At the DFT-HSE06 level, As substituting for Mg (site 1 of 2) in Mg3V2O8 (Cmce) (1 in 6) shows a calculated widest gap near the Fermi level of 1.843 eV, a calculated gap between filled and empty levels of 0.954 eV, a net spin moment of the cell of 1 μB and a largest spin moment on one atom of 0.887 μB. When undoped Mg3V2O8 (Cmce) is measured, the optical gap is 3.85 eV (fundamental absorption boundary, optical absorption).